## triclinic HfZr5RuS (hafnium zirconium ruthenium sulfide) [P1]
r2SCAN meta-GGA results
E_f: -0.53 eV/atom

## cubic Fe2Al3Si (iron aluminum silicide) [Fd-3m]
r2SCAN meta-GGA results
E_f: -0.25 eV/atom

## monoclinic Rh-Ni-Pt compound RhNi3Pt [Cm]
MACE-MPA-0 (machine-learned potential) results
E_f: -0.03 eV/atom

## trigonal HfZrVS6 (hafnium zirconium vanadium sulfide) [P312]
r2SCAN+D3(BJ) results
E_f: -1.55 eV/atom

## tetragonal Hf2Sb (hafnium antimonide) [I4/mmm]
r2SCAN meta-GGA results
E_f: -0.45 eV/atom

## monoclinic Ca-Ag-Cu-Ni compound Ca2Ag2CuNi7 [Pm]
SevenNet-0 (machine-learned potential) results
E_f: -0.13 eV/atom

## tetragonal Rh-Pt-Ni compound RhPt2Ni5 [I4/mmm]
r2SCAN+rVV10 results
E_f: -0.06 eV/atom

## USn3 [Pm-3m]
r2SCAN meta-GGA results
remark: not the ground state; doubtful: it includes the strain energy of another functional's geometry
E_f: -0.18 eV/atom
experiment: formation enthalpy = -96.6 kJ/mol (298 K)

## trigonal Hf-V-W compound HfV8W3 [P3m1]
PET-OMat-S (machine-learned potential) results
E_f: -0.04 eV/atom

## NiSeS [R-3m]
HSE06+D3(BJ) results
remark: doubtful: it includes the strain energy of another functional's geometry
E_f: -0.34 eV/atom

## orthorhombic HfTiVSi2Ge [Pmmn]
optB86b-vdW results
remark: doubtful: it includes the strain energy of another functional's geometry
E_f: -0.38 eV/atom

## orthorhombic Au8In2SnPbSb4 [Cmmm]
r2SCAN meta-GGA results
E_f: -0.09 eV/atom